the reaction CH2CHC* → CHCHC* + H* on Ru(10-11) by harmonic transition-state theory on RPBE//rev-vdW-DF2 => log10 of the forward rate constant in s⁻¹ (200 °C) 10.5, log10 of the forward rate constant in s⁻¹ (300 °C) 10.9, log10 of the forward rate constant in s⁻¹ (400 °C) 11.3, log10 of the backward rate constant in s⁻¹ (300 °C, per site at unit coverages) 7.2
reaction Mo(CH2CHCH2)Cp(CO)2* + O* → MoCp(CO)2* + CH2CH(CH2)O* on Mo(110) by harmonic transition-state theory on rev-vdW-DF2 (remark: this method missed its lab check on barriers; only an estimate, as no saddle converged) => log10 of the forward rate constant in s⁻¹ (200 °C, per site at unit coverages) -0.8, log10 of the forward rate constant in s⁻¹ (300 °C, per site at unit coverages) 1.8, log10 of the forward rate constant in s⁻¹ (400 °C, per site at unit coverages) 3.6, log10 of the backward rate constant in s⁻¹ (300 °C, per site at unit coverages) 6.8